{"formula": "rhombohedral Zn3In2Se6", "sg": "R3, No. 146", "case": "nitrogen atom occupying a selenium lattice site (NSe), 3a position with (x, y, z) = (0, 0, 0.3)", "xc": "r²SCAN+rVV10 with HSE06 band edges", "remark": "further charges may be stable", "number of unpaired electrons (q = 0)": 1, "number of unpaired electrons (q = -1)": 0.00}
{"formula": "monoclinic CuNb13O33", "sg": "C2/m, No. 12", "case": "niobium-site vacancy (VNb), crystallographic site 4i, (x, y, z) = (0.14, 0, 0.97)", "xc": "r²SCAN with HSE06 band edges", "remark": "By its imaginary polar vibration the perfect crystal would distort at 0 K, and these numbers are for the undistorted form", "number of unpaired electrons (q = 0)": 1, "number of unpaired electrons (q = -1)": 2, "number of unpaired electrons (q = -3)": 0.00, "number of unpaired electrons (q = -4)": 1, "number of unpaired electrons (q = -5)": 0.00}
{"formula": "tetragonal Ba2YTaO6", "sg": "I4/m, No. 87", "case": "oxygen-site vacancy (VO), Wyckoff 4e, x = 0, y = 0, z = 0.26", "xc": "r²SCAN with HSE06 band edges", "remark": "further charges may be stable", "number of unpaired electrons (q = +2)": 0.00, "number of unpaired electrons (q = +1)": 1, "number of unpaired electrons (q = 0)": 0.00}
{"formula": "K4Nb8SiO18(PO4)4", "sg": "P-4m2", "case": "O vacancy, site 4j at 0.13 0 0.35", "xc": "r²SCAN with HSE06 band edges", "remark": "further charges may be stable; By its imaginary polar vibration the perfect crystal would distort at 0 K, and these numbers are for the undistorted form", "number of unpaired electrons (q = +2)": 0.00, "number of unpaired electrons (q = +1)": 1}
{"formula": "monoclinic Mg2Pt3O8", "sg": "C2/m, No. 12", "case": "hydrogen in an interstitial position (H_{i})", "xc": "r²SCAN with HSE06 band edges", "number of unpaired electrons (q = +1)": 0.00, "number of unpaired electrons (q = 0)": 1, "number of unpaired electrons (q = -1)": 0.00}
{"formula": "tetragonal AgIn3P2Te2", "sg": "P-4m2, No. 115", "case": "indium-site vacancy (VIn), Wyckoff 2f, x = 0.5, y = 0.5, z = 0.28", "xc": "r²SCAN+rVV10 with HSE06 band edges", "remark": "further charges may be stable", "number of unpaired electrons (q = -1)": 0.00, "number of unpaired electrons (q = -2)": 1}
{"formula": "cubic Mg3Al2Si3O12", "sg": "Ia-3d, No. 230", "case": "phosphorus atom occupying a silicon lattice site (PSi)", "xc": "r²SCAN with HSE06 band edges", "number of unpaired electrons (q = +1)": 0.00, "number of unpaired electrons (q = 0)": 1, "number of unpaired electrons (q = -1)": 0.00}
{"formula": "Y(CN2)F", "sg": "P21/m", "case": "F vacancy", "xc": "r²SCAN with HSE06 band edges", "number of unpaired electrons (q = +1)": 0.00, "number of unpaired electrons (q = 0)": 1, "number of unpaired electrons (q = -1)": 0.00}
{"formula": "Mg2Al2S5", "sg": "P-3m1", "case": "Ni on Mg's site", "xc": "r²SCAN+rVV10 with HSE06 band edges", "number of unpaired electrons (q = +2)": 0.00, "number of unpaired electrons (q = +1)": 1, "number of unpaired electrons (q = 0)": 2, "number of unpaired electrons (q = -1)": 1}
{"formula": "half-Heusler TiCoSb", "case": "oxygen atom occupying an antimony lattice site (OSb)", "xc": "r²SCAN with HSE06 band edges", "number of unpaired electrons (q = -1)": 0.00, "number of unpaired electrons (q = -2)": 1, "number of unpaired electrons (q = -3)": 0.00}
{"formula": "In2Se2S", "sg": "I41md", "case": "Sn on In's site", "xc": "r²SCAN+rVV10 with HSE06 band edges", "number of unpaired electrons (q = +1)": 0.00, "number of unpaired electrons (q = 0)": 1, "number of unpaired electrons (q = -1)": 0.00}
{"formula": "BaCuSeF", "sg": "P4/nmm", "case": "La on Ba's site", "xc": "r²SCAN with HSE06 band edges", "remark": "further charges may be stable", "number of unpaired electrons (q = +1)": 0.00, "number of unpaired electrons (q = 0)": 1}
{"formula": "α-Al2O3", "case": "hafnium atom occupying an aluminum lattice site (HfAl)", "xc": "r²SCAN with HSE06 band edges", "number of unpaired electrons (q = +1)": 0.00, "number of unpaired electrons (q = 0)": 1, "number of unpaired electrons (q = -1)": 0.00, "number of unpaired electrons (q = -2)": 1}
{"formula": "cubic Y2O3", "sg": "Ia-3, No. 206", "case": "carbon in an interstitial position (C_{i})", "xc": "r²SCAN with HSE06 band edges", "number of unpaired electrons (q = -2)": 0.00}
{"formula": "wolframite-type MgWO4", "sg": "P2/c, No. 13", "case": "iron atom occupying a magnesium lattice site (FeMg)", "xc": "r²SCAN with HSE06 band edges", "remark": "further charges may be stable", "number of unpaired electrons (q = +3)": 3, "number of unpaired electrons (q = +2)": 4, "number of unpaired electrons (q = +1)": 5, "number of unpaired electrons (q = 0)": 4}
{"formula": "orthorhombic perovskite SrSnO3", "sg": "Pnma, No. 62", "case": "nitrogen atom occupying an oxygen lattice site (NO), 8d site (0.22, 0.54, 0.72)", "xc": "r²SCAN with HSE06 band edges", "number of unpaired electrons (q = +1)": 2, "number of unpaired electrons (q = 0)": 1, "number of unpaired electrons (q = -1)": 0.00}
{"formula": "orthorhombic Ca3B2N4", "sg": "Pnnm, No. 58", "case": "carbon atom occupying a nitrogen lattice site (CN), Wyckoff position 4g (0.08, 0.75, 0)", "xc": "r²SCAN with HSE06 band edges", "number of unpaired electrons (q = +1)": 2, "number of unpaired electrons (q = 0)": 1, "number of unpaired electrons (q = -1)": 0.00}
{"formula": "monoclinic Ag2ZnIn2S5", "sg": "Cm, No. 8", "case": "zinc-site vacancy (VZn)", "xc": "r²SCAN with HSE06 band edges", "remark": "further charges may be stable", "number of unpaired electrons (q = -1)": 1, "number of unpaired electrons (q = -2)": 0.00}
{"formula": "tetragonal Ag2GaBSe4", "sg": "I-4, No. 82", "case": "boron-site vacancy (VB)", "xc": "r²SCAN with HSE06 band edges", "remark": "further charges may be stable", "number of unpaired electrons (q = +1)": 0.00, "number of unpaired electrons (q = 0)": 3, "number of unpaired electrons (q = -2)": 1, "number of unpaired electrons (q = -3)": 0.00}
{"formula": "tetragonal Mg4CdS5", "sg": "I-4m2, No. 119", "case": "magnesium self-interstitial (Mg_{i})", "xc": "r²SCAN with HSE06 band edges", "remark": "further charges may be stable", "number of unpaired electrons (q = +2)": 0.00, "number of unpaired electrons (q = +1)": 1}
{"formula": "tetragonal ZnBeGe2N4", "sg": "I-4, No. 82", "case": "lithium atom occupying a beryllium lattice site (LiBe)", "xc": "r²SCAN with HSE06 band edges", "remark": "further charges may be stable", "number of unpaired electrons (q = 0)": 1, "number of unpaired electrons (q = -1)": 0.00}
{"formula": "Zn2SnO4", "sg": "Cmmm", "case": "Ni on Sn's site", "xc": "r²SCAN with HSE06 band edges", "remark": "further charges may be stable", "number of unpaired electrons (q = 0)": 2, "number of unpaired electrons (q = -2)": 2}
{"formula": "cubic Ba2PtZrO6", "sg": "Fm-3m, No. 225", "case": "zirconium-site vacancy (VZr)", "xc": "r²SCAN with HSE06 band edges", "remark": "further charges may be stable", "number of unpaired electrons (q = -3)": 1, "number of unpaired electrons (q = -4)": 0.00}
{"formula": "orthorhombic CaBi2Ta2O9", "sg": "Cmc2_1, No. 36", "case": "lithium atom occupying a calcium lattice site (LiCa)", "xc": "r²SCAN with HSE06 band edges", "number of unpaired electrons (q = +1)": 0.00, "number of unpaired electrons (q = 0)": 1, "number of unpaired electrons (q = -1)": 0.00}